First-principles data

At the HSE06 (partly with r2SCAN force constants) + T-matrix and Boltzmann transport level, substitutional Cd on the Si site (Cd_Si) in 4H-silicon carbide (4H polytype, hexagonal (h) Si site, charge +1, 3 unpaired electrons, no free-carrier scattering, 1e20 defects/cm³) (remark: the same calculation in r2SCAN missed its lab check on dopants that give free carriers; the defect's scattering is probably a little low; leaves out scattering by the defect's spin or reorientation; from a small supercell, whose images affect the defect strongly) shows a mode-averaged phonon-defect scattering rate at ν = 2 THz of 1.9 ns⁻¹, a mode-averaged phonon-defect scattering rate at ν = 3 THz of 45 ns⁻¹, a mode-averaged phonon-defect scattering rate at ν = 4 THz of 600 ns⁻¹, a mode-averaged phonon-defect scattering rate at ν = 6 THz of 55 ns⁻¹, a mode-averaged phonon-defect scattering rate at ν = 8 THz of 77 ns⁻¹ and a mode-averaged phonon-defect scattering rate at ν = 12 THz of 100 ns⁻¹.

According to PBEsol (partly with r2SCAN force constants) + T-matrix and Boltzmann transport, substitutional As on the O site (As_O) in monoclinic zirconia (P21/c) (threefold O site, charge +5, As relaxed off the site, like an interstitial beside a vacancy, no free-carrier scattering, 1e20 defects/cm³) (remark: the same calculation in r2SCAN missed its lab check on dopants that give free carriers; the defect's scattering is probably a little low; the host's anharmonic force constants fit less well than usual) has a mode-averaged phonon-defect scattering rate at ν = 1.5 THz of 26 ns⁻¹, a mode-averaged phonon-defect scattering rate at ν = 2 THz of 170 ns⁻¹, a mode-averaged phonon-defect scattering rate at ν = 3 THz of 210 ns⁻¹, a mode-averaged phonon-defect scattering rate at ν = 4 THz of 260 ns⁻¹, a mode-averaged phonon-defect scattering rate at ν = 6 THz of 300 ns⁻¹ and a mode-averaged phonon-defect scattering rate at ν = 8 THz of 310 ns⁻¹.

At the r2SCAN + T-matrix and Boltzmann transport level, an interstitial P atom (P_i) in diamond-cubic germanium (Fd-3m) (charge -1, no free-carrier scattering, 1e20 defects/cm³) (remark: this method missed its lab check on dopants that give free carriers; rough, as its electronic state depends on the k-points; rough, as an atom is too loosely held to be harmonic; sensitive to a small gap between the defect's levels) shows a mode-averaged phonon-defect scattering rate at ν = 0.5 THz of 0.059 ns⁻¹, a mode-averaged phonon-defect scattering rate at ν = 1 THz of 1.3 ns⁻¹, a mode-averaged phonon-defect scattering rate at ν = 1.5 THz of 58 ns⁻¹, a mode-averaged phonon-defect scattering rate at ν = 2 THz of 100 ns⁻¹, a mode-averaged phonon-defect scattering rate at ν = 3 THz of 77 ns⁻¹ and a mode-averaged phonon-defect scattering rate at ν = 4 THz of 54 ns⁻¹.

At the PBEsol (partly with r2SCAN force constants) + T-matrix and Boltzmann transport level, interstitial Al in zinc-blende InP (F-43m) (charge +2, 1 unpaired electron, no free-carrier scattering, 1e20 defects/cm³) (remark: the same calculation in r2SCAN missed its lab check on dopants that give free carriers; the defect's scattering is probably a little low; leaves out scattering by the defect's spin or reorientation) shows a mode-averaged phonon-defect scattering rate at ν = 0.5 THz of 0.020 ns⁻¹, a mode-averaged phonon-defect scattering rate at ν = 1 THz of 1.1 ns⁻¹, a mode-averaged phonon-defect scattering rate at ν = 1.5 THz of 39 ns⁻¹, a mode-averaged phonon-defect scattering rate at ν = 2 THz of 83 ns⁻¹ and a mode-averaged phonon-defect scattering rate at ν = 3 THz of 96 ns⁻¹.

According to PBEsol (partly with r2SCAN force constants) + T-matrix and Boltzmann transport, substitutional Zn on the Ga site (Zn_Ga) in alpha-gallium oxide (R-3c) (charge +1, 2 unpaired electrons, no free-carrier scattering, 1e20 defects/cm³) (remark: the same calculation in r2SCAN missed its lab check on dopants that give free carriers; the defect's scattering is probably a little low; leaves out scattering by the defect's spin or reorientation; the change in the bonds probably reaches beyond the atoms calculated; sensitive to a small gap between the defect's levels) has a mode-averaged phonon-defect scattering rate at ν = 1.5 THz of 1.5 ns⁻¹, a mode-averaged phonon-defect scattering rate at ν = 2 THz of 4.7 ns⁻¹, a mode-averaged phonon-defect scattering rate at ν = 3 THz of 49 ns⁻¹, a mode-averaged phonon-defect scattering rate at ν = 4 THz of 59 ns⁻¹, a mode-averaged phonon-defect scattering rate at ν = 6 THz of 54 ns⁻¹ and a mode-averaged phonon-defect scattering rate at ν = 8 THz of 120 ns⁻¹.

At the HSE06 (partly with r2SCAN force constants) + T-matrix and Boltzmann transport level, Ga on Be's site in wurtzite BeO (P63mc) (charge -1, no free-carrier scattering, 1e20 defects/cm³) (remark: the same calculation in r2SCAN missed its lab check on dopants that give free carriers; the defect's scattering is probably a little low) shows a mode-averaged phonon-defect scattering rate at ν = 3 THz of 290 ns⁻¹, a mode-averaged phonon-defect scattering rate at ν = 4 THz of 96 ns⁻¹, a mode-averaged phonon-defect scattering rate at ν = 6 THz of 120 ns⁻¹, a mode-averaged phonon-defect scattering rate at ν = 8 THz of 180 ns⁻¹, a mode-averaged phonon-defect scattering rate at ν = 12 THz of 180 ns⁻¹ and a mode-averaged phonon-defect scattering rate at ν = 16 THz of 210 ns⁻¹.

According to HSE06 (partly with r2SCAN force constants) + T-matrix and Boltzmann transport, interstitial C in zinc-blende GaAs (F-43m) (neutral, 2 unpaired electrons, 1e20 defects/cm³) (remark: the same calculation in r2SCAN missed its lab check; leaves out scattering by the defect's spin or reorientation; from a small supercell, whose images affect the defect strongly; rough, as an atom is too loosely held to be harmonic) has a mode-averaged phonon-defect scattering rate at ν = 0.5 THz of 0.19 ns⁻¹, a mode-averaged phonon-defect scattering rate at ν = 1 THz of 0.68 ns⁻¹, a mode-averaged phonon-defect scattering rate at ν = 1.5 THz of 11 ns⁻¹, a mode-averaged phonon-defect scattering rate at ν = 2 THz of 52 ns⁻¹, a mode-averaged phonon-defect scattering rate at ν = 3 THz of 49 ns⁻¹ and a mode-averaged phonon-defect scattering rate at ν = 4 THz of 5.0 ns⁻¹.

According to r2SCAN + T-matrix and Boltzmann transport, substitutional Sb on the Te site (Sb_Te) in zinc-blende ZnTe (charge -1, no free-carrier scattering, 1e20 defects/cm³) (remark: this method missed its lab check on dopants that give free carriers; the defect's scattering is probably a little low; the change in the bonds probably reaches beyond the atoms calculated) has a mode-averaged phonon-defect scattering rate at ν = 0.5 THz of 0.0050 ns⁻¹, a mode-averaged phonon-defect scattering rate at ν = 1 THz of 0.26 ns⁻¹, a mode-averaged phonon-defect scattering rate at ν = 1.5 THz of 8.1 ns⁻¹ and a mode-averaged phonon-defect scattering rate at ν = 2 THz of 6.5 ns⁻¹.

At the HSE06 (partly with r2SCAN force constants) + T-matrix and Boltzmann transport level, Cd on In's site in zinc-blende InAs (F-43m) (charge -1, no free-carrier scattering, 1e20 defects/cm³) (remark: the same calculation in r2SCAN missed its lab check on dopants that give free carriers; the defect's scattering is probably a little low) shows a mode-averaged phonon-defect scattering rate at ν = 0.5 THz of 0.014 ns⁻¹, a mode-averaged phonon-defect scattering rate at ν = 1 THz of 0.52 ns⁻¹, a mode-averaged phonon-defect scattering rate at ν = 1.5 THz of 21 ns⁻¹ and a mode-averaged phonon-defect scattering rate at ν = 2 THz of 16 ns⁻¹.

According to PBEsol (partly with r2SCAN force constants) + T-matrix and Boltzmann transport, substitutional As on the Al site (As_Al) in w-aluminum nitride (charge -1, 1 unpaired electron, no free-carrier scattering, 1e20 defects/cm³) (remark: the same calculation in r2SCAN missed its lab check on dopants that give free carriers; the defect's scattering is probably a little low; leaves out scattering by the defect's spin or reorientation; from a small supercell, whose images affect the defect strongly) has a mode-averaged phonon-defect scattering rate at ν = 2 THz of 5.3 ns⁻¹, a mode-averaged phonon-defect scattering rate at ν = 3 THz of 260 ns⁻¹, a mode-averaged phonon-defect scattering rate at ν = 4 THz of 220 ns⁻¹, a mode-averaged phonon-defect scattering rate at ν = 6 THz of 150 ns⁻¹, a mode-averaged phonon-defect scattering rate at ν = 8 THz of 150 ns⁻¹ and a mode-averaged phonon-defect scattering rate at ν = 12 THz of 130 ns⁻¹.

According to PBEsol (partly with r2SCAN force constants) + T-matrix and Boltzmann transport, P on Al's site in AlSb (F-43m) (charge +1, 1 unpaired electron, no free-carrier scattering, 1e20 defects/cm³) (remark: the same calculation in r2SCAN missed its lab check on dopants that give free carriers; the defect's scattering is probably a little low; leaves out scattering by the defect's spin or reorientation; from a small supercell, whose images affect the defect strongly) has a mode-averaged phonon-defect scattering rate at ν = 0.5 THz of 0.16 ns⁻¹, a mode-averaged phonon-defect scattering rate at ν = 1 THz of 3.9 ns⁻¹, a mode-averaged phonon-defect scattering rate at ν = 1.5 THz of 63 ns⁻¹, a mode-averaged phonon-defect scattering rate at ν = 2 THz of 35 ns⁻¹ and a mode-averaged phonon-defect scattering rate at ν = 3 THz of 12 ns⁻¹.

According to HSE06 (partly with r2SCAN force constants) + T-matrix and Boltzmann transport, substitutional Al on the Zn site (Al_Zn) in ZnInGaO4 (indium gallium zinc oxide) (R3m) (ordered model, charge +1, no free-carrier scattering, 1e20 defects/cm³) (remark: the same calculation in r2SCAN missed its lab check on dopants that give free carriers; the defect's scattering is probably a little low; the real, disordered material conducts heat much less well) has a mode-averaged phonon-defect scattering rate at ν = 0.5 THz of 0.0092 ns⁻¹, a mode-averaged phonon-defect scattering rate at ν = 1 THz of 0.17 ns⁻¹, a mode-averaged phonon-defect scattering rate at ν = 1.5 THz of 1.3 ns⁻¹ and a mode-averaged phonon-defect scattering rate at ν = 2 THz of 3.6 ns⁻¹.

At the PBEsol (partly with r2SCAN force constants) + T-matrix and Boltzmann transport level, an interstitial Mg atom (Mg_i) in c-boron nitride (neutral, 1e20 defects/cm³) (remark: the same calculation in r2SCAN missed its lab check; from a small supercell, whose images affect the defect strongly) shows a mode-averaged phonon-defect scattering rate at ν = 3 THz of 1.6 ns⁻¹, a mode-averaged phonon-defect scattering rate at ν = 4 THz of 6.4 ns⁻¹, a mode-averaged phonon-defect scattering rate at ν = 6 THz of 120 ns⁻¹, a mode-averaged phonon-defect scattering rate at ν = 8 THz of 330 ns⁻¹, a mode-averaged phonon-defect scattering rate at ν = 12 THz of 210 ns⁻¹ and a mode-averaged phonon-defect scattering rate at ν = 16 THz of 220 ns⁻¹.

According to HSE06 (partly with r2SCAN force constants) + T-matrix and Boltzmann transport, substitutional La on the Ga site (La_Ga) in wurtzite gallium nitride (charge +1, 1 unpaired electron, no free-carrier scattering, 1e20 defects/cm³) (remark: the same calculation in r2SCAN missed its lab check on dopants that give free carriers; the defect's scattering is probably a little low; leaves out scattering by the defect's spin or reorientation; rough, as its electronic state depends on the k-points) has a mode-averaged phonon-defect scattering rate at ν = 1 THz of 0.80 ns⁻¹, a mode-averaged phonon-defect scattering rate at ν = 1.5 THz of 15 ns⁻¹, a mode-averaged phonon-defect scattering rate at ν = 2 THz of 160 ns⁻¹, a mode-averaged phonon-defect scattering rate at ν = 3 THz of 120 ns⁻¹, a mode-averaged phonon-defect scattering rate at ν = 4 THz of 60 ns⁻¹ and a mode-averaged phonon-defect scattering rate at ν = 6 THz of 67 ns⁻¹.